SevenNet-l3i5 (machine-learned potential) gives RhPtGa2 [P4/mmm] a formation enthalpy of -0.6 eV per atom.
PBEsol predicts that monoclinic Ru2GeSi [P2_1, #4] has a formation enthalpy of -0.5 eV per atom.
PBE predicts that Nd2MnRu4C4 [Pbam] has a formation enthalpy of 0.2 eV per atom.
PBE+D4 predicts that Zn6Sb3BrCl2 [P31m] (remark: doubtful: it includes the strain energy of another functional's geometry) has a formation enthalpy of -0.3 eV per atom.